Computed values

According to LDA, rhombohedral GeTe (under uniaxial strain of +1.5% in the [11-20] direction, other dimensions fixed) has a min. optical phonon freq. at Γ (imag. as negative) of 74.38 cm-1.
According to PET-OMat-S (machine-learned potential), TaNbV (space group Imma) has a min. optical phonon freq. at Γ (imag. as negative) of 122.4 cm-1.
As measured, unstrained HfO2 (phase not stated) has an electronic permittivity of 4 (from refractive index squared). At the PBEsol level, HfO2 (space group P42/nmc) (+2% uniaxial strain along [001], other dimensions held) shows a min. optical phonon freq. at Γ (imag. as negative) of 67.04 cm-1 and a ⟨ε∞⟩ of 5.093.
According to PBEsol, SnGeO4 (space group Cmmm) (+1% (001) biaxial strain) has a min. optical phonon freq. at Γ (imag. as negative) of 122.4 cm-1.